PBEsol predicts that Ba3SrTaNbO9 [P3m1] (remark: doubtful: the cell and its end members may not have kept one structure) has a formation energy referenced to the P-3m1 phases of Ba3SrTa2O9 and Ba3SrNb2O9 of -0.138 meV per atom.